{"formula": "MgO6SnY2", "sg": "R-3", "xc": "DFT (LDA)", "orientationally averaged effective hole mass (harmonic average) [m₀]": 1.715, "G_H [GPa]": 65.38, "Young's modulus (Voigt–Reuss–Hill average) [GPa]": 165.2, "stiffness matrix element C11 [GPa]": 261.7, "stiffness matrix element C12 [GPa]": 121.1}
{"formula": "Cl4CuIn", "sg": "I-4", "xc": "DSH", "theoretical E_gap [eV]": 5.2}
{"formula": "Ti3Co", "sg": "Immm", "case": "+4.5% shear strain between [100] and [001]", "xc": "DFT-HSE06", "frequency of the lowest Γ-point optical mode (negative values denote imaginary frequencies) [cm⁻¹]": 155.3}
{"formula": "Zn2Sn2AsBi2Sb", "sg": "P1", "xc": "DFT-r2SCAN", "density of electronic states g(E) within roughly 0.4 eV on either side of the Fermi level [states/eV per atom]": 0.060, "max. Γ phonon freq. (computed cell) [cm⁻¹]": 226.0, "ΔH_mix relative to Zn2Sn2AsSb3 (C2) and Zn2Sn2AsBi3 (C2) [meV atom⁻¹]": -0.538}